Computed values

* diamond cubic Si (Fd-3m), Ga on Si's site next to N on Si's site: HSE06 (remark: shallow levels aren't counted) only thermodynamically stable charge state 0 e